DFT results

Q: What does DFT-r2SCAN give for W at the Σ3 (111)[1-10] symmetric tilt grain boundary in fcc Cu (substituting for Cu on the boundary plane, one solute atom per 0.66 nm²) (remark: this method missed its lab check)?
A: The ΔE_seg (bulk Cu substitutional reference, negative = exothermic segregation) is 0.05 eV.